Computed values

crystal  symmetry  theory  directionally averaged hole effective mass (harmonic mean) [m0]
Cd$_2$Mg$_3$STe$_4$  #160  optPBE-vdW  0.360